a constant relaxation time in r²SCAN run on α-titanium aluminum carbide 312, temperature: 300, doping: 20 finished: S (n-type, 10²⁰ cm⁻³, 300 K, constant τ) = 12 μV K⁻¹, constant-relaxation-time thermoelectric power for 10²⁰ holes/cm³ at room temperature = 12 μV K⁻¹
a constant relaxation time in r²SCAN with spin-orbit coupling run on TiSe5 (Cmcm, orthorhombic), temperature: 300, doping: 20 finished: S (n-type, 10²⁰ cm⁻³, 300 K, constant τ) = -121 μV K⁻¹, constant-relaxation-time thermoelectric power for 10²⁰ holes/cm³ at room temperature = 41 μV K⁻¹
a constant relaxation time in r²SCAN with spin-orbit coupling run on ThTl2Te3 (C2/m, monoclinic), temperature: 300, doping: 20 finished: S (n-type, 10²⁰ cm⁻³, 300 K, constant τ) = -237 μV K⁻¹, constant-relaxation-time thermoelectric power for 10²⁰ holes/cm³ at room temperature = 58 μV K⁻¹